Computed values

Task: estimate the HSE06 result for SrGe5Te6 in C2/m, monoclinic.
Answer: calculated smallest direct gap 1.177 eV

Q: What does revTPSS give for Al8NP7 in P-4m2, tetragonal (at 3 GPa)?
A: The calculated smallest direct gap is 0.915 eV.

Q: What does DD-r²SCANH+SOC give for InAlS3 in Cmc21?
A: The calculated smallest direct gap is 3.719 eV.

Task: estimate the HSE06 result for lanthanum indium oxide (LaInO3) in P63/mmc, hexagonal (-1.2% biaxial strain in the (0001) plane).
Answer: calculated smallest direct gap 4.004 eV, E_strained − E_unstrained 3.006 meV/atom and avg. in-plane stress (+ = tension) -2.481 GPa